Computed values

| Crystal | Symmetry | Method | Remark | E − E(P63/mmc) [meV atom⁻¹] |
|---|---|---|---|---|
| AuSn | Cmcm, No. 63 | MACE-MPA-0 (machine-learned potential) | doubtful: it relaxed to a cell whose proportions differ from the given one's by over 8% | 14.56 |